Calculated properties

Q: What does r²SCAN+rVV10 give for a vacuum-separated HfO₂ (010) slab containing 6 cation planes and constructed from the non-centrosymmetric orthorhombic structure (space group Pca2_1) (ε_biaxial = +3%, bare slab, polar axis ∥ [001]) (remark: not checked against measurements; it may have no barrier to the lower form; only metastable)?
A: The E − E_min (E_min: lowest energy found for this film) is 70 meV per cation.